We ran r2SCAN on NaBa3Y(BO3)3Cl (C2221) and found that its ρ is 4.37 g/cm3, its energy relative to the most stable decomposition products is 101 meV per atom and its cohesive energy is 6.10 eV/atom.
We ran r2SCAN on Ni₈Sr₃B₈ (C2/m) and found that its ρ is 5.30 g/cm3, its energy relative to the most stable decomposition products is 56 meV per atom, its cohesive energy is 5.19 eV/atom and its DOS at the Fermi level is 0.28 per eV per atom.
We ran r2SCAN+rVV10 on Au₄VSb₃ (Cmmm) and found that its ρ is 11.81 g/cm3, its cohesive energy is 3.62 eV/atom and its DOS at the Fermi level is 0.444 per eV per atom.
When Mg2RuO4 (P4122) is calculated with r2SCAN, the ρ is 4.69 g/cm3, the energy relative to the most stable decomposition products is 35 meV per atom and the cohesive energy is 5.19 eV/atom.
When AlTi₃P₄ (P-6m2) is calculated with r2SCAN+rVV10, the ρ is 3.95 g/cm3, the energy relative to the most stable decomposition products is 74 meV per atom, the cohesive energy is 5.19 eV/atom and the DOS at the Fermi level is 0.30 per eV per atom.
When VNbSrO₆ (P2₁/c) is calculated with r2SCAN, the ρ is 4.35 g/cm3, the energy relative to the most stable decomposition products is 0 meV per atom and the cohesive energy is 6.31 eV/atom.
When MgVCrCuZnSn (Cm) is calculated with r2SCAN, the ρ is 6.50 g/cm3, the energy relative to the most stable decomposition products is 124 meV per atom, the cohesive energy is 3.11 eV/atom and the DOS at the Fermi level is 0.21 per eV per atom.
When WOs3 (P-6m2) is calculated with r2SCAN, the ρ is 21.61 g/cm3, the cohesive energy is 8.01 eV/atom and the DOS at the Fermi level is 0.771 per eV per atom.
When ReRhP2 (P21/m) is calculated with r2SCAN+rVV10, the ρ is 10.59 g/cm3, the cohesive energy is 5.79 eV/atom and the DOS at the Fermi level is 0.235 per eV per atom.
When BiCuInSe4 (R3m) is calculated with r2SCAN+rVV10, the ρ is 6.72 g/cm3, the energy relative to the most stable decomposition products is 28 meV per atom, the cohesive energy is 3.31 eV/atom and the DOS at the Fermi level is 0.13 per eV per atom.
We ran r2SCAN+U on Rb3LiMn2ScF11 (P4/nmm) and found that its ρ is 4.05 g/cm3 and its energy relative to the most stable decomposition products is 57 meV per atom.
We ran PBEsol on LaCoPt4 (P6/mmm) and found that its ρ is 15.60 g/cm3 and its DOS at the Fermi level is 0.85 per eV per atom.
When BaTiAs2 (Cmce) is calculated with r2SCAN, the ρ is 4.62 g/cm3, the energy relative to the most stable decomposition products is 110 meV per atom, the cohesive energy is 4.21 eV/atom and the DOS at the Fermi level is 0.06 per eV per atom.
We ran PBEsol on GaMn₄V₃ (Im-3m) and found that its ρ is 7.92 g/cm3, its energy relative to the most stable decomposition products is 28 meV per atom and its DOS at the Fermi level is 0.65 per eV per atom.
Experimentally, CrSi2 (P6222) has a density of 4.93 g/cm³ (298 K, experimental, not X-ray). We ran r2SCAN on CrSi₂ (Fddd) and found that its ρ is 5.18 g/cm3 and its cohesive energy is 4.48 eV/atom.
We ran r2SCAN on FeMgCaTe₃ (Cc) and found that its ρ is 3.99 g/cm3, its energy relative to the most stable decomposition products is 178 meV per atom and its cohesive energy is 3.41 eV/atom.
We ran r2SCAN+rVV10 on TlGeSe (R-3m) and found that its ρ is 7.02 g/cm3, its energy relative to the most stable decomposition products is 221 meV per atom, its cohesive energy is 3.17 eV/atom and its DOS at the Fermi level is 0.00 per eV per atom.
We ran r2SCAN+rVV10 on MoSe₄ (P2₁) and found that its ρ is 5.06 g/cm3, its energy relative to the most stable decomposition products is 45 meV per atom and its cohesive energy is 3.77 eV/atom.
When Ga₂C₃N₆ (R-3c) is calculated with r2SCAN+rVV10, the ρ is 3.49 g/cm3 and the cohesive energy is 5.38 eV/atom.
When TcFeO₃ (Cc) is calculated with r2SCAN+U, the ρ is 6.17 g/cm3 and the energy relative to the most stable decomposition products is 38 meV per atom.
We ran r2SCAN+rVV10 on triclinic W₂La₂O₉ and found that its ρ is 7.59 g/cm3 and its cohesive energy is 6.99 eV/atom.
When ZnHfSi₂ (P2/m) is calculated with r2SCAN, the ρ is 7.94 g/cm3, the energy relative to the most stable decomposition products is 29 meV per atom, the cohesive energy is 4.69 eV/atom and the DOS at the Fermi level is 0.21 per eV per atom.
When WHfSi (Pnma) is calculated with r2SCAN, the ρ is 13.17 g/cm3, the energy relative to the most stable decomposition products is -35 meV per atom, the cohesive energy is 7.02 eV/atom and the DOS at the Fermi level is 0.36 per eV per atom.
When Al₂InMn (I4/mcm) is calculated with r2SCAN, the ρ is 5.21 g/cm3, the energy relative to the most stable decomposition products is 299 meV per atom, the cohesive energy is 3.10 eV/atom and the DOS at the Fermi level is 0.43 per eV per atom.